Relaxed structures from a DFT study of these cases:
- H in place of one Pt atom in the top plane of the Pt(111) surface; H sits at the side of the vacancy
- H in place of one Pt atom 2.3 Å below the Pt(111) surface; H sits at the side of the vacancy
- H in place of one Pt atom 4.6 Å below the Pt(111) surface; H sits at the side of the vacancy

They can include metastable forms, forms that only their symmetry keeps from distorting, and reference structures, such as a clean host or a free molecule. Many lattices were held, and may come from another functional. Learned potentials proposed many of the starting structures, and made any amorphous part.

A slab (1 H and 41 Pt atoms), relaxed in rev-vdW-DF2 with the first 14 atoms held:
42
Lattice="7.3901 0 0 -3.695 6.4 0 0 0 24.9" pbc="T T F"
Pt 4.223 0.61 5.5
Pt -0.528 1.524 5.5
Pt 2.111 2.438 5.5
Pt 4.751 3.352 5.5
Pt 0 4.267 5.5
Pt 2.639 5.181 5.5
Pt -2.112 6.095 5.5
Pt 5.807 0.305 7.781
Pt 1.056 1.219 7.781
Pt 3.695 2.133 7.781
Pt -1.056 3.048 7.781
Pt 1.584 3.962 7.781
Pt 4.223 4.876 7.781
Pt -0.528 5.79 7.781
Pt 7.387 0 10.046
Pt 2.644 0.91 10.048
Pt 0.531 2.75 10.047
Pt 5.273 1.828 10.051
Pt 3.168 3.661 10.058
Pt -1.579 4.571 10.057
Pt 1.059 5.491 10.069
Pt -0.534 1.518 12.301
Pt 2.111 2.445 12.311
Pt 4.758 3.349 12.321
Pt 0.012 4.271 12.346
Pt 2.638 5.183 12.349
Pt -2.102 6.095 12.31
Pt 4.223 0.603 12.358
Pt 1.076 1.207 14.55
Pt 3.695 2.119 14.59
Pt -1.05 3.017 14.579
Pt 4.231 4.87 14.568
Pt 5.795 0.263 14.666
Pt 1.565 3.988 14.666
Pt -0.49 5.772 14.673
Pt 0.511 2.708 16.841
Pt 3.162 3.656 16.834
Pt -1.587 4.535 16.841
Pt -3.651 6.359 16.844
Pt 2.623 0.904 16.894
Pt 5.322 1.807 16.889
H 4.16 0.784 17.727

A slab (1 H and 41 Pt atoms), relaxed in rev-vdW-DF2 with the first 14 atoms held:
42
Lattice="7.3901 0 0 -3.695 6.4 0 0 0 24.9" pbc="T T F"
Pt 4.223 0.61 5.5
Pt -0.528 1.524 5.5
Pt 2.111 2.438 5.5
Pt 4.751 3.352 5.5
Pt 0 4.267 5.5
Pt 2.639 5.181 5.5
Pt -2.112 6.095 5.5
Pt 5.807 0.305 7.781
Pt 1.056 1.219 7.781
Pt 3.695 2.133 7.781
Pt -1.056 3.048 7.781
Pt 1.584 3.962 7.781
Pt 4.223 4.876 7.781
Pt -0.528 5.79 7.781
Pt 2.643 0.914 10.043
Pt 0.529 2.748 10.049
Pt 3.686 6.398 10.047
Pt 5.276 1.826 10.056
Pt 3.166 3.661 10.055
Pt -1.579 4.567 10.054
Pt 1.055 5.482 10.073
Pt 4.222 0.605 12.345
Pt -0.536 1.522 12.312
Pt 2.106 2.446 12.312
Pt 4.744 3.356 12.319
Pt -2.103 6.095 12.295
Pt 0.002 4.272 12.358
Pt 2.633 5.191 12.356
Pt 1.039 1.231 14.547
Pt 3.677 2.156 14.579
Pt -1.054 3.052 14.582
Pt 4.218 4.894 14.575
Pt 5.769 0.286 14.675
Pt 1.563 3.998 14.669
Pt -0.498 5.804 14.663
Pt 0.019 0.034 16.848
Pt 2.636 0.953 16.826
Pt 5.259 1.862 16.839
Pt -1.626 4.6 16.842
Pt 0.462 2.775 16.902
Pt 3.152 3.724 16.903
H 1.671 3.679 17.823

A slab (1 H and 41 Pt atoms), relaxed in rev-vdW-DF2 with the first 14 atoms held:
42
Lattice="7.3901 0 0 -3.695 6.4 0 0 0 24.9" pbc="T T F"
Pt 4.223 0.61 5.5
Pt -0.528 1.524 5.5
Pt 2.111 2.438 5.5
Pt 4.751 3.352 5.5
Pt 0 4.267 5.5
Pt 2.639 5.181 5.5
Pt -2.112 6.095 5.5
Pt 5.807 0.305 7.781
Pt 1.056 1.219 7.781
Pt 3.695 2.133 7.781
Pt -1.056 3.048 7.781
Pt 1.584 3.962 7.781
Pt 4.223 4.876 7.781
Pt -0.528 5.79 7.781
Pt 2.645 0.915 10.046
Pt 5.277 1.823 10.046
Pt 0.528 2.743 10.044
Pt 1.052 5.49 10.046
Pt 3.167 3.663 10.072
Pt -1.589 4.568 10.072
Pt -3.69 6.397 10.072
Pt 4.223 0.609 12.329
Pt -0.539 1.541 12.308
Pt 2.101 2.419 12.307
Pt 0.02 4.267 12.308
Pt 4.723 3.389 12.36
Pt 2.685 5.185 12.361
Pt -2.13 6.052 12.36
Pt 5.861 0.302 14.545
Pt 1.078 1.162 14.535
Pt 3.668 2.181 14.545
Pt -1.117 3.055 14.535
Pt 1.619 4.008 14.535
Pt -0.558 5.742 14.546
H 4.221 4.873 16.053
Pt -0.004 0.034 16.809
Pt 2.647 0.909 16.822
Pt 5.269 1.819 16.822
Pt 0.525 2.74 16.782
Pt 3.136 3.634 16.809
Pt -1.553 4.554 16.81
Pt 1.053 5.493 16.822

A slab (1 H and 41 Pt atoms), relaxed in rev-vdW-DF2 with the first 14 atoms held:
42
Lattice="7.3901 0 0 -3.695 6.4 0 0 0 24.9" pbc="T T F"
Pt 4.223 0.61 5.5
Pt -0.528 1.524 5.5
Pt 2.111 2.438 5.5
Pt 4.751 3.352 5.5
Pt 0 4.267 5.5
Pt 2.639 5.181 5.5
Pt -2.112 6.095 5.5
Pt 5.807 0.305 7.781
Pt 1.056 1.219 7.781
Pt 3.695 2.133 7.781
Pt -1.056 3.048 7.781
Pt 1.584 3.962 7.781
Pt 4.223 4.876 7.781
Pt -0.528 5.79 7.781
Pt 2.644 0.916 10.048
Pt 5.277 1.824 10.047
Pt 1.052 5.49 10.047
Pt 0.527 2.744 10.054
Pt 3.167 3.662 10.071
Pt -1.587 4.57 10.071
Pt -3.692 6.399 10.071
Pt 4.223 0.611 12.345
Pt -0.534 1.54 12.324
Pt 2.102 2.427 12.324
Pt 0.015 4.265 12.323
Pt 4.739 3.345 12.363
Pt 2.636 5.196 12.363
Pt -2.098 6.092 12.364
H 4.225 4.876 13.22
Pt 5.858 0.308 14.579
Pt 1.08 1.172 14.566
Pt 3.667 2.178 14.579
Pt -1.109 3.051 14.566
Pt 1.612 4.007 14.566
Pt -0.552 5.745 14.579
Pt 2.638 0.905 16.843
Pt 5.269 1.833 16.842
Pt 0.527 2.743 16.802
Pt 3.187 3.698 16.775
Pt -1.63 4.568 16.774
Pt 1.064 5.489 16.843
Pt -3.671 6.362 16.775

A slab (1 H and 41 Pt atoms), relaxed in rev-vdW-DF2 with the first 14 atoms held:
42
Lattice="7.3901 0 0 -3.695 6.4 0 0 0 24.9" pbc="T T F"
Pt 4.223 0.61 5.5
Pt -0.528 1.524 5.5
Pt 2.111 2.438 5.5
Pt 4.751 3.352 5.5
Pt 0 4.267 5.5
Pt 2.639 5.181 5.5
Pt -2.112 6.095 5.5
Pt 5.807 0.305 7.781
Pt 1.056 1.219 7.781
Pt 3.695 2.133 7.781
Pt -1.056 3.048 7.781
Pt 1.584 3.962 7.781
Pt 4.223 4.876 7.781
Pt -0.528 5.79 7.781
Pt -0.005 0.01 10.054
Pt 2.634 0.906 10.054
Pt 5.272 1.823 10.086
Pt 0.538 2.742 10.054
Pt 3.166 3.666 10.086
Pt -1.576 4.57 10.086
Pt 1.056 5.486 10.07
H 4.755 3.353 10.953
Pt 4.211 0.657 12.305
Pt -0.571 1.531 12.297
Pt 2.14 2.473 12.297
Pt -0.035 4.233 12.306
Pt 2.686 5.168 12.305
Pt -2.095 6.054 12.297
Pt 5.819 0.29 14.535
Pt 1.056 1.219 14.524
Pt 3.716 2.169 14.477
Pt -1.096 3.047 14.477
Pt 1.566 3.959 14.535
Pt 4.244 4.84 14.477
Pt -0.521 5.808 14.536
Pt -0.003 0.019 16.836
Pt 2.627 0.9 16.836
Pt 5.278 1.836 16.795
Pt 0.549 2.738 16.836
Pt 3.177 3.655 16.795
Pt -1.587 4.565 16.795
Pt 1.058 5.485 16.832

A slab (1 H and 41 Pt atoms), relaxed in rev-vdW-DF2 with the first 14 atoms held:
42
Lattice="7.3901 0 0 -3.695 6.4 0 0 0 24.9" pbc="T T F"
Pt 4.223 0.61 5.5
Pt -0.528 1.524 5.5
Pt 2.111 2.438 5.5
Pt 4.751 3.352 5.5
Pt 0 4.267 5.5
Pt 2.639 5.181 5.5
Pt -2.112 6.095 5.5
Pt 5.807 0.305 7.781
Pt 1.056 1.219 7.781
Pt 3.695 2.133 7.781
Pt -1.056 3.048 7.781
Pt 1.584 3.962 7.781
Pt 4.223 4.876 7.781
Pt -0.528 5.79 7.781
Pt 7.384 0.006 10.041
Pt 2.638 0.906 10.042
Pt 0.537 2.745 10.042
Pt 5.259 1.866 10.082
Pt 3.211 3.656 10.081
Pt -1.605 4.535 10.081
Pt 1.056 5.485 10.057
Pt 4.213 0.656 12.275
Pt -0.575 1.531 12.267
Pt 2.142 2.477 12.266
Pt -0.035 4.233 12.274
Pt 2.687 5.168 12.275
Pt -2.092 6.049 12.266
H 4.752 3.354 13.639
Pt 5.814 0.294 14.519
Pt 1.058 1.22 14.509
Pt 3.682 2.132 14.48
Pt -1.044 3.037 14.481
Pt 1.571 3.964 14.518
Pt 4.229 4.892 14.48
Pt -0.519 5.803 14.518
Pt -0.001 0.019 16.836
Pt 2.631 0.904 16.837
Pt 5.28 1.837 16.798
Pt 0.548 2.741 16.837
Pt 3.177 3.658 16.797
Pt -1.585 4.569 16.798
Pt 1.059 5.488 16.818
